Computed values

We ran TASK on an O vacancy near the monoclinic-ZrO2(001)/amorphous-SiO2 interface (0.6 Å into the amorphous SiO2 from interface 1, at a site bonded to 1 Si + 1 Zr) (remark: one site in one model; a metastable level in HSE06; the same calculation in HSE06 missed its lab check) and found that its (+2/+1) charge transition level above the VBM of monoclinic ZrO2 is 4.17 eV and its (+1/0) charge transition level above the VBM of monoclinic ZrO2 is 3.27 eV.